Computed values

At the r²SCAN with HSE06 band edges level, a native Sc interstitial (Sc_i) in Nb3 O24 Sc11 (P1) (remark: further charges may be stable) shows a charge-state transition level (3+/2+) under the CBM of 0.95 eV and a charge-state transition level (2+/1+) under the CBM of 0.30 eV.
According to r²SCAN with HSE06 band edges, interstitial Ti in Ti3O3N2 (Cmcm) (remark: further charges may be stable) has a charge-state transition level (3+/2+) under the CBM of 0.60 eV.